Computed values

a-InGaZnO₄ (6.9 OH/nm²), reaction O-[C3H9Si]* + HfCl4 → O-HfCl3* + [C3H9Si]Cl at a full inhibitor layer of (dimethylamino)trimethylsilane (bound by SiMe3(NMe2) + H* → SiC3H9* + C2H7N; 3.4 per nm²), supercell area 1.16 nm², p_gas = 10 Pa / transition-state theory on HSE06-D3(BJ)//r²SCAN+rVV10 (remark: not checked against measurements; one patch of a glass that a learned potential made; the slab has a lower form; with estimated vibrations) / log10 of the net rate per site in s⁻¹, ignoring competing reactions (150 °C) -19.5 / log10 of the net rate per site in s⁻¹, ignoring competing reactions (250 °C) -16.2 / log10 of the net rate per site in s⁻¹, ignoring competing reactions (350 °C) -13.9